Simulation summary

| Crystal | Space group | Functional | Result |
|---|---|---|---|
| monoclinic BiLuO$_{4}$ | P2/c, #13 | r2SCAN shifted to the HSE06 gap | long-wavelength index of refraction 2.35; ε$_{∞}$ 5.54; refractive index at 589 nm 2.68; zero-frequency electronic birefringence Δn(0) 0.166; birefringence value (Δn) at λ = 589 nm 0.229; direct optical absorption onset E$_{onset}$ at 1 μm⁻¹ 2.09 eV |
| TiSnO4 | I41md | r²SCAN | effective mass of conduction electrons within the a–b plane 1.6 m_e; electron mass parallel to the c-axis 0.70 m_e |
| tetragonal CuCo$_{2}$Y$_{5}$ | I4/mcm, #140 | r²SCAN | main component V$_{zz}$ of the EFG tensor at Co -2.52 ×10²¹ V/m²; EFG asymmetry parameter η at the Co site 0.73; magnitude of e²qQ/h at the Co site 25.6 MHz; position of the highest-frequency peak in the cobalt NQR spectrum 5.17 MHz; main component V$_{zz}$ of the EFG tensor at Cu 1.03 ×10²¹ V/m²; EFG asymmetry parameter η at the Cu site 0.19 |
| hexagonal BiPd$_{3}$ | P6$_{3}$/mmc, #194 | r²SCAN | perceptual lightness L* 82; a* coordinate in CIELAB color space 2; yellowness (b*) 2; chroma C* 3 |
| rhombohedral InHg$_{2}$Li$_{8}$ | R$\bar{3}$m, #166 | r²SCAN | real part ε$_{1}$ of the complex permittivity for 633 nm light -13; imaginary part of the dielectric function at 633 nm 3.7 |
| tetragonal Au$_{4}$TiSc | P4/mmm, #123 | r²SCAN | 3d-projected electron count per Sc site in the occupied bands 1.9; E$_{F}$-referenced center of mass of the occupied Sc 3d partial DOS -2.77 eV; 3d-projected electron count per Ti site in the occupied bands 2.9; E$_{F}$-referenced center of mass of the occupied Ti 3d partial DOS -1.97 eV; 5d-projected electron count per Au site in the occupied bands 9.6; E$_{F}$-referenced center of mass of the occupied Au 5d partial DOS -5.04 eV |
| monoclinic PuNaK$_{2}$F$_{6}$ | P2$_{1}$/c, #14 | r²SCAN | saturation magnetisation μ_0M_s 0.34 T |
| SrAg2Ga2 | I4/mmm | r²SCAN | unscreened free-carrier plasma energy ħω_p 5.46 eV; lowest principal unscreened plasma frequency 4.95 eV; quasi-static Q$_{LSPR}$ (−ε$_{1}$/ε$_{2}$) at 633 nm 0.74; absorptance averaged over the solar spectrum in the opaque limit 33 %; visible light transmittance of a 10 nm film 31 %; ⟨ε$_{2}$^inter⟩ (800–2500 nm) 24 |
| orthorhombic Pd$_{3}$Sc$_{2}$Si$_{2}$ | Pbam, #55 | r²SCAN | closest Pd–Si contact distance 2.44 angstrom; closest Sc–Si contact distance 2.82 angstrom |
| monoclinic Cu$_{3}$(PO$_{4}$)$_{2}$·H$_{2}$O | C2/c, #15 | r²SCAN | conduction-band density-of-states effective mass 9.5 m_e; N$_{c}$ at 300 K 7.4e+20 cm⁻³; energy separation to the next conduction band of the same spin 0.06 eV; effective mass of holes 9.0 m_e; density of states effective mass of holes 9.5 m_e; 300 K effective density of valence-band states N$_{V}$ 7.4e+20 cm⁻³ |
| C24H24N10O8Zn | P-1 | r2SCAN+rVV10 | conduction-band effective mass at 17° from [10$\bar{1}$] 0.69 m_e; conduction-band effective mass 17° off the ac-plane normal 3.8 m_e; conduction-band effective mass at 9° from [111] 7.5 m_e |
| Ni7Pt3 | Pmm2 | r²SCAN | density of states at the Fermi energy 1.07 per eV per atom |